| Compound | Symmetry | Method | Result |
|---|---|---|---|
| trigonal calcium cadmium nitride (Ca2Cd2N) | P-3m1, trigonal | PBE | ΔE_f -0.51 eV atom⁻¹ |
| Cs2Nb3ReO12 | R3m | r2SCAN | D_calc 5.33 g/cm³; decomposition energy (negative if stable) 16 meV atom⁻¹; energy of cohesion 6.04 eV atom⁻¹ |
| orthorhombic dizinc stannate | Pbam, orthorhombic | HSE06 | calculated E_g (direct) 3.15 eV |
| monoclinic O4 Sb1 Ta1 | Cc, monoclinic | at 0 K, PBEsol | largest linear electro-optic coefficient at constant strain 69.30 pm/V; largest n³r at constant strain 1195.5 pm/V; maximum clamped n³r/ε (ε along the applied field) 10.07 pm/V |